Calculations on ordered TaAs₀.₅P₀.₅ in P6̄m2 with PBEsol yield a volume per atom of 16.2 Å^3/atom. With SevenNet-l3i5 (machine-learned potential), we obtain for Al₃S₂ in R32 an elastic stiffness coefficient c11 of 32.30 GPa, an elastic stiffness coefficient c12 of 99.42 GPa, an elastic stiffness coefficient c13 of 22.27 GPa, an elastic stiffness coefficient c33 of 80.48 GPa and an elastic stiffness coefficient c44 of -5.41 GPa. Calculations on cubic TiC (+1.6% biaxial strain in the (110) plane, other dimensions held) with PBEsol yield a mean nearest-neighbour (NN) spacing of 2.164 Å, a minimum first-shell distance around Ti of 2.164 Å and a maximum first-shell Ti–neighbour separation r_max of 2.181 Å. With PBEsol, we obtain for rutile SnO2 in P42/mnm (at 1.5 GPa) (remark: without LO-TO splitting) a highest-frequency Γ mode without LO–TO splitting of 742 cm-1. As measured, SnO2 (rutile, P42/mnm) at ambient pressure has a highest zone-centre phonon of 776 cm⁻¹ (B2g Raman).